W₄S₅Se₃ in P3m1, -3% biaxial strain in the (0001) plane by AM05 => hole mass (harmonic mean over directions) 1.212 m_e
SrCaHf2O6 in I-42m, on the lattice of SrCaTi2O6 by PBE (remark: doubtful) => hole mass (harmonic mean over directions) 0.839 m_e
MgCdHgS₃ in P3m1 by PBEsol => hole mass (harmonic mean over directions) 0.254 m_e
GaAl₂N₃ in P3m1, +3% shear strain between [11-20] and [1-100] by PBEsol (remark: doubtful) => hole mass (harmonic mean over directions) 0.595 m_e
K₂NaCl₃ in I4/mmm by r2SCAN => hole mass (harmonic mean over directions) 2.003 m_e
CsCu₂Br₃ in Cmcm by PBEsol => hole mass (harmonic mean over directions) 1.603 m_e
SnGe3S4 in Pm, on the lattice of SnGe3Se4 by LDA (remark: doubtful) => hole mass (harmonic mean over directions) 0.720 m_e
Mg4Zn3O7 in R-3m by PBE => hole mass (harmonic mean over directions) 1.286 m_e
SiO₂ (silica) in P6₂22, +2.4% shear strain between [0001] and [11-20] by PBEsol (remark: doubtful) => hole mass (harmonic mean over directions) 2.362 m_e
SnC₂O₆ in C2 by PBEsol => hole mass (harmonic mean over directions) 2.071 m_e
M'-yttrium tantalate, -2.4% biaxial strain in the (001) plane by PBEsol => hole mass (harmonic mean over directions) 1.820 m_e, energy relative to the unstrained cell 13.69 meV/atom, mean in-plane stress, positive in tension -7.543 GPa
Mg3ZnO4 in Pm-3m, +0.75% shear strain between [001] and [110] by r2SCAN (remark: doubtful) => hole mass (harmonic mean over directions) 0.943 m_e
thortveitite-type indium disilicate, +3% biaxial strain in the (100) plane by LDA (remark: doubtful) => hole mass (harmonic mean over directions) 1.963 m_e
rutile-type zinc fluoride, +0.8% biaxial strain in the (001) plane by PBE (remark: doubtful) => hole mass (harmonic mean over directions) 1.721 m_e
CSi2O6 in C222 by PBEsol (remark: doubtful) => hole mass (harmonic mean over directions) 2.403 m_e
Mg₆SSe₅ in Cm by PBE => hole mass (harmonic mean over directions) 0.603 m_e